DFT results

Crystal	Space group	Case	Theory	Remark	Result
baddeleyite-type hafnium oxide	-	titanium dopant on a hafnium site (Ti_Hf), charge +1, spin 1/2, about C1 symmetry, nucleus: O with 1 Ti at 2.07 Å and 2 Hf at 2.23 to 2.27 Å, with the most spin	PBEsol on HSE06 geometries	-	isotropic ¹⁷O hyperfine coupling a -19.5 MHz; axial ¹⁷O hyperfine coupling b (A∥ = a + 2b) -72.0 MHz; quadrupole coupling eQVzz/h of ¹⁷O -6.92 MHz; net spin on the atom (in its Voronoi cell) 0.494 electrons
α-quartz SiO2	P3221	C on Si's site next to interstitial O, charge +1, spin 1/2, about C1 symmetry, nucleus: O with 1 O at 1.33 Å and 1 Si at 1.71 Å, 1.33 Å from the atom with the most spin	PBEsol on HSE06 geometries	-	isotropic ¹⁷O hyperfine coupling a -11.2 MHz; axial ¹⁷O hyperfine coupling b (A∥ = a + 2b) -51.8 MHz; quadrupole coupling eQVzz/h of ¹⁷O -11.6 MHz; net spin on the atom (in its Voronoi cell) 0.293 electrons
alpha-Al2O3	R-3c	Cu on Al's site, charge 0, spin 1, about C3 symmetry, nucleus: O with 4 Al at 1.85 to 1.98 Å, 4.18 Å from the atom with the most spin, mean of 3 alike	r²SCAN on HSE06 geometries	in a test radical the isotropic part was over 25% off the all-electron value	isotropic ¹⁷O hyperfine coupling a -2.14 MHz; axial ¹⁷O hyperfine coupling b (A∥ = a + 2b) -1.02 MHz